Computed values

With r²SCAN, we obtain for ScRhPtCu [#216] a partial DOS of Sc 3d states at EF per eV and Sc atom of 0.36, a partial DOS of Rh 4d states at EF per eV and Rh atom of 0.63, a partial DOS of Pt 5d states at EF per eV and Pt atom of 0.25 and a partial DOS of Cu 3d states at EF per eV and Cu atom of 0.19.